First-principles data

AgBSe2 [No. 2] by r2SCAN+D3(BJ) → harmonic average of the effective mass of holes over crystal directions 0.542 m0
Co2Ge3O8 [No. 12] by DFT (r2SCAN) → E_f -1.57 eV/atom
UPO4Cl [No. 63], (001) surface plane, 7.0 Å film by hybrid DFT (HSE06) → maximum site-projected spin moment 1.606 μB
PtAu2 [No. 139], neutral Pt on the Au site, 27-atom cell by r2SCAN-L → electronic density of states near the Fermi level (within about 0.4 eV) 0.505 states/eV per atom